According to r2SCAN+SOC, Ca substituting for Y (14-fold site) in Y6AuAg5 (P2/m) (1 in 12) (remark: doubtful: it includes the strain energy of another functional's geometry) has a ΔE_sub of 0.12 eV.
At the r2SCAN level, Se substituting for Te (next to 3 Cu and 1 Sn) in Cu2SnTe3 (Cm) (1 in 15) shows a ΔE_sub of -0.24 eV.
At the HSE06 level, Hf substituting for Nb in Ta2NbMo5 (I4/mmm) (1 in 4) shows a ΔE_sub of 0.69 eV.
According to r2SCAN+rVV10, silver on the copper site in orthorhombic Pt-Cu-Al compound Pt₂CuAl (Pmmm, No. 47) (substitution level 1/8) has a ΔE_sub of 0.77 eV.
According to optPBE-vdW, nickel on the palladium site in Heusler ScPd₂In (Fm-3m, No. 225) (substitution level 1/16) has a ΔE_sub of 0.80 eV.
According to PET-OMat-S (machine-learned potential), manganese on the iron site (site 2 of 5) in orthorhombic iron cobalt boride (Fe₇CoB₄) (Amm2, No. 38) (substitution level 1/21) has a ΔE_sub of -0.02 eV.
At the N12 level, scandium on the tantalum site (site 2 of 2) in triclinic tantalum vanadium molybdenum carbide (Ta₄VMoC₄) (P-1, No. 2) (substitution level 1/12) (remark: doubtful: it includes the strain energy of another functional's geometry) shows a ΔE_sub of 0.02 eV.
According to SevenNet-l3i5 (machine-learned potential), gallium on the copper site in auricupride (AuCu₃) (substitution level 1/24) has a ΔE_sub of -0.23 eV.